{"compound": "Mg2ZnO3", "space_group": "P-3m1", "method": "RPA@r²SCAN", "remark": "doubtful: it includes the strain energy of another functional's geometry", "ΔE_f [eV/atom]": -2.60}
{"compound": "Cu2Sb-type AlMnGe", "space_group": "P4/nmm", "method": "PET-OMat-S (machine-learned potential)", "ΔE_f [eV/atom]": -0.23}
{"compound": "trigonal Sn₉Si₂C", "space_group": "P3m1", "method": "PBEsol+SOC", "remark": "doubtful: it includes the strain energy of another functional's geometry", "ΔE_f [eV/atom]": 0.38}
{"compound": "orthorhombic OsMn₅", "space_group": "Amm2", "method": "DFT-r2SCAN", "remark": "doubtful: a missing or small moment may come from starting with too little spin, or none", "ΔE_f [eV/atom]": 0.42}
{"compound": "tetragonal Ru₄NbGe₃", "space_group": "I4/mmm", "method": "DFT-r2SCAN", "ΔE_f [eV/atom]": -0.27}
{"compound": "rhombohedral ordered Cd₀.₅Hg₀.₅S₀.₅Se₀.₅", "space_group": "R3m", "method": "DFT-PBEsol", "ΔE_f [eV/atom]": -0.37}
{"compound": "BeMnTe2", "space_group": "I-42d", "method": "SevenNet-0 (machine-learned potential)", "ΔE_f [eV/atom]": -0.24}
{"compound": "tetragonal Pt₈Zr", "space_group": "I4/mmm", "method": "vdW-DF-cx", "remark": "doubtful: it includes the strain energy of another functional's geometry", "ΔE_f [eV/atom]": -0.53}